DFT results

reaction Al(C2H5)2(EtCp)* → Al(C2H5)(EtCp)* + C2H5* on Al/Ru-terminated RuAl(110)
functional: optB88-vdW//rev-vdW-DF2
remark: this method puts whole depositions too far uphill; an adsorbate's ring lies on the surface, and has nearly left its metal
reaction energy (each species adsorbed separately): -0.12 eV

amorphous SiOCN network in which 11% of the atoms are hydrogen (simulation cell Si40O40N18C10H14), reaction Si-O + HCl → Si-Cl + H-O of one molecule with one Si-O bond, for one 1.62 Å Si–O bond selected for low transition-state energy, attacked Si coordinated by 3 O and 1 N, leaving O by 2 Si, Si–O–Si angle 111°
functional: r2SCAN+rVV10
remark: this method missed its lab check on reaction energies; the glass is a bond-switching model; the attacked bond doesn't fully break
reaction energy (from the free gas and the empty glass, negative if favourable): 0.11 eV

fluorinated bixbyite In2O3(111) with 3.4 F/nm², ligand transfer F* + SiCl3(CH3) → Cl* + SiFCl2(CH3), which hands Cl to a top In atom (originally bonded to 3 O and 3 F), lateral cell area of 1.78 nm²
functional: RPBE//r2SCAN+rVV10
remark: not checked against measurements
reaction energy (from the separated reactants to the separated products): -0.63 eV
reaction energy (from the separated reactants to the adsorbed products, before desorption): -0.25 eV
desorption energy of the gaseous product: -0.38 eV

CH3NH* → CH3* + NH* on the Si-terminated HfSi(210) surface (b < c < a)
functional: rev-vdW-DF2
remark: not checked against measurements
reaction energy (each species adsorbed separately): -0.77 eV

SiH2F2* → SiH2F* + F* on the Ni/Si-terminated NiSi(010) surface (lattice parameters b < a < c)
functional: rev-vdW-DF2
remark: not checked against measurements; a bond is so stretched that an adsorbate may be little more than its pieces
reaction energy (each species adsorbed separately): -0.44 eV

surface reaction SiClN(CH3)2(a) → N(CH3)2(a) + SiCl(a) on (Sc,Si)-terminated ScSi(010) in the c < a < b axis convention
functional: r2SCAN+rVV10//rev-vdW-DF2
remark: not checked against measurements; a bond is so stretched that an adsorbate may be little more than its pieces
reaction energy (each species adsorbed separately): -0.80 eV

surface step CHNH2* → NH2* + CH* on Al-terminated ZrAl3(110) with the D0₂₃ structure
functional: RPBE//rev-vdW-DF2
remark: not checked against measurements
reaction energy (each species adsorbed separately): -1.66 eV

SiCl3* → SiCl2* + Cl* on Ru/Si-terminated RuSi(110) (CsCl-type) with 14.4 Si per nm² already adsorbed, simulation cell of 0.97 nm² in the surface plane
functional: rev-vdW-DF2
remark: not checked against measurements; the surface itself rearranges
reaction energy (each species adsorbed separately): -0.04 eV

low-cristobalite SiO2(101) carrying 4.9 single (Q³) SiOH groups per 100 Å², reaction O-AlMe2* + AcOH → O-AlMe(OAc)* + CH4 (co-reactant's ligand exchange; following O-H* + AlMe3 → O-AlMe2* + CH4; the grafted Al is bonded to one O and one OH of the surface), periodic cell with a 1.63 nm² cross section
functional: RPBE//r2SCAN+rVV10
remark: not checked against measurements
reaction energy (from the separated reactants to the separated products): -1.69 eV
reaction energy (from the separated reactants to the separated products, at the best site found): -1.64 eV
reaction energy (from the separated reactants to the adsorbed products, before desorption): -1.56 eV
desorption energy of the gaseous product: -0.12 eV

reaction Al(hfac)Cl2* → Al(hfac)Cl* + Cl* on Al/Cu-terminated θ-CuAl2(101), hfac: hexafluoroacetylacetonate
functional: rev-vdW-DF2
remark: this method puts whole depositions too far uphill; the surface itself rearranges
reaction energy (each species adsorbed separately): -0.51 eV

reaction TaH(NH3)Cp2* → TaH(NH2)Cp2* + H* on N-terminated ε-TaN(10-11)
functional: optB88-vdW//rev-vdW-DF2
remark: this method puts whole depositions too far uphill; an adsorbate's ring lies on the surface, and has nearly left its metal
reaction energy (each species adsorbed separately): -1.52 eV

elementary step *Si(CH3)3(OC(CH3)(CHC(CH3)(O))) → *Si(CH3)2(OC(CH3)(CHC(CH3)(O))) + *CH3 over Cu(111)
functional: RPBE//rev-vdW-DF2
remark: not checked against measurements
reaction energy (each species adsorbed separately): 1.20 eV

surface decomposition of CH3CHCH2* to CH3CHCH* + H* on the Al termination of Ni2Al3(10-11)
functional: r2SCAN+rVV10//rev-vdW-DF2
remark: not checked against measurements
reaction energy (each species adsorbed separately): 0.36 eV

the reaction Ni(dmap)2* + H* → Ni(dmap)* + Hdmap* on Al-terminated NiAl(100), Hdmap: 1-dimethylamino-2-propanol, dmap: 1-dimethylamino-2-propoxide
functional: r2SCAN+rVV10//rev-vdW-DF2
remark: this method puts whole depositions too far uphill; a bond is so stretched that an adsorbate may be little more than its pieces
reaction energy (each species adsorbed separately): 0.91 eV

reaction cod* + O* → cyclo[CH2CH2CHCHCH2CHCHCH]* + OH* on Pt(111), cod: 1,5-cyclooctadiene
functional: optB88-vdW//rev-vdW-DF2
remark: not checked against measurements
reaction energy (each species adsorbed separately): -0.24 eV

reaction HfH(cyclo[CCHCHCHCH])(NH)Cl* → Hf(cyclo[CCHCHCHCH])(NH)Cl* + H* on Hf/N-terminated HfN(100)
functional: RPBE//rev-vdW-DF2
remark: this method puts whole depositions too far uphill
reaction energy (each species adsorbed separately): -0.01 eV

SiH4(a) + I(a) → SiH3(a) + HI(a) on Mo5Si3(110) (Si-terminated)
functional: r2SCAN+rVV10//rev-vdW-DF2
remark: not checked against measurements
reaction energy (each species adsorbed separately): 1.35 eV

La2O3 in the amorphous state, reaction La-O + HCl → La-Cl + H-O of one molecule with one La-O bond, at one 2.78 Å bond picked for a low transition state and for a low product, with the attacked La bonded to 7 O, and the leaving O to 4 La at angles of 83°, 103° and 163° to the bond
functional: r2SCAN on r2SCAN+rVV10 geometries
remark: the same calculation in r2SCAN+rVV10 missed its lab check on reaction energies; a learned potential made the glass; other bonds change too; the search is unsure in glasses with a metal; the molecule falls apart with no barrier; counted from a lower form of the glass
reaction energy (from the free gas and the empty glass, negative if favourable): -2.52 eV

GaAs(110):OH,H (one OH per top Ga, one H per top As), etch step *Ga + *AsH + HCl(g) + H2O(g) → *Ga-Cl + *AsH-H + H2O(g) (HCl splitting its H-Cl bond over Ga and AsH, with H2O as the proton's relay), lateral cell area of 1.35 nm²
functional: HSE06-D3(BJ)//r2SCAN+rVV10
remark: not checked against measurements; other bonds change too; the surface is metastable, as it has a lower form
reaction energy (from the separated reactants to the separated products, at the best site found): -0.11 eV

SiH2I2* → SiH2I* + I* on NbSi2(10-12), Si-terminated, 7.8 CH3 nm⁻² precoverage, simulation cell of 1.53 nm² in the surface plane
functional: RPBE//rev-vdW-DF2
remark: not checked against measurements; the surface itself rearranges; an adsorbed state may be short-lived; it may split as it lands; may include a further rebuilding of the surface
reaction energy (each species adsorbed separately): 0.19 eV

Ge(111) surface with each topmost Ge atom bonded to one H atom, etch step (*Ge)GeCl3 → *GeCl + GeCl2(g) (GeCl2 leaving), periodic slab with a lateral area of 1.25 nm²
functional: RPBE//r2SCAN+rVV10
remark: r2SCAN+rVV10 missed its lab check on desorption
reaction energy (to the separated products): 0.18 eV
desorption energy of the gaseous product: -0.06 eV

the reaction Ir(CH2CHCH2)(CO)3* → Ir(CH2CHCH)(CO)3* + H* on Ir(111)
functional: RPBE//rev-vdW-DF2
remark: this method puts whole depositions too far uphill; a bond is so stretched that an adsorbate may be little more than its pieces; a ligand is bound by another atom than usual
reaction energy (each species adsorbed separately): 0.11 eV

dissociation of adsorbed SiH3I into adsorbed SiH2I and H on the Co/Si-terminated CoSi2(110) surface
functional: RPBE//rev-vdW-DF2
remark: not checked against measurements
reaction energy (each species adsorbed separately): -0.16 eV

Si0.5Ge0.5(100) (2×1) reconstruction with one F on each atom of the dimers, etch step (*Ge)GeF3 + F(g) → *Ge• + GeF4(g) (F• breaking the last Ge-Ge back bond; once the site has reacted with 2 F2), lateral cell area of 1.22 nm²
functional: rev-vdW-DF2//r2SCAN+rVV10
remark: not checked against measurements; one random arrangement of the alloy; other bonds change too
reaction energy (from the separated reactants to the separated products): -3.00 eV
reaction energy (from the separated reactants to the adsorbed products, before desorption): -3.44 eV
desorption energy of the gaseous product: 0.44 eV

breakdown of CHCHCCHCHC already adsorbed on rhodium (100) into CHCHCCH* and CHC*
functional: optB88-vdW//rev-vdW-DF2
remark: not checked against measurements
reaction energy (each species adsorbed separately): -0.12 eV

reaction NiO(iPr-dad)* → Ni(iPr-dad)* + O* on Ni(111), iPr-dad: 1,4-diisopropyl-1,4-diazabutadiene
functional: RPBE//rev-vdW-DF2
remark: this method puts whole depositions too far uphill
reaction energy (each species adsorbed separately): 0.14 eV

cleavage of CH3N(CH2)CH3* into CH3N(CH2)CH2* and H* on Al/Cu-terminated η2-CuAl(001) (setting with b shortest and a longest)
functional: r2SCAN+rVV10//rev-vdW-DF2
remark: not checked against measurements
reaction energy (each species adsorbed separately): 0.10 eV

cyclo[CH(SiI)CHCHCHCH]* → cyclo[CH(Si)CHCHCHCH]* + I* on the Si-terminated C49-TiSi2(021) surface (a < c < b setting)
functional: r2SCAN+rVV10//rev-vdW-DF2
remark: not checked against measurements
reaction energy (each species adsorbed separately): -0.36 eV

dissociation of adsorbed SiBr2CH3 into adsorbed SiBrCH3 and adsorbed Br on the Si-terminated (021) surface of ZrSi2 (c < a < b setting)
functional: rev-vdW-DF2
remark: not checked against measurements
reaction energy (each species adsorbed separately): -0.70 eV

Si(111), with one H on each top Si atom, etch step (*Si)3Si(OH) + OH(g) → Si-O-Si, with the radical bridging the two atoms whose bond has parted (OH• breaking the Si-Si back bond), 1.15 nm² cell
functional: r2SCAN+rVV10
remark: not checked against measurements; its electronic state is in doubt
reaction energy (from the separated reactants to the product): -2.00 eV

hydroxylated monoclinic HfO2(-111), with 2.3 terminal OH and 2.3 bridging OH per nm², reaction W(CO)6 → W(CO)5* + CO (neutral ligand's displacement), 1.31 nm² cell
functional: RPBE//r2SCAN+rVV10
remark: not checked against measurements
reaction energy (from the separated reactants to the separated products): 1.71 eV
reaction energy (from the separated reactants to the adsorbed products, before desorption): 1.93 eV
desorption energy of the gaseous product: -0.22 eV

GaN(0001) with Cl:Ga(top) = 3:4, etch step *GaCl + *N + HF(g) + H2O(g) → *GaCl-F + *N-H + H2O(g), where F is shared with Ga and Ga (HF splitting its H-F bond over GaCl and N, with H2O as the proton's relay), initial first coordination shell of one N: four Ga neighbors at 1.93, 1.94, 1.95, 1.98 Å, in-plane cell area 1.05 nm²
functional: r2SCAN+rVV10
remark: not checked against measurements; other bonds change too; the polar slab has an unscreened field; the product isn't quite the equation's
reaction energy (from the separated reactants to the separated products): 0.41 eV
reaction energy (from the separated reactants to the adsorbed products, before desorption): -0.45 eV
desorption energy of the gaseous product: 0.86 eV